compound & symmetry & system & theory & remark & result \\
\hline
zinc-blende GaAs & F-43m & Te on As's site, charge +1 & HSE06 hybrid DFT & - & on-site force constant of Te (in any direction) 8.8 eV/Å² \\
4H-silicon carbide & - & Te$_{\mathrm{C}}$ defect, +2 charged defect on a quasi-cubic C site of the 4H lattice & DFT (PBEsol) & from a small supercell, whose images affect the defect strongly & on-site force constant of Te (softest direction) 23.5 eV/Å²; on-site force constant of Te (intermediate direction) 23.5 eV/Å²; on-site force constant of Te (stiffest direction) 24.0 eV/Å² \\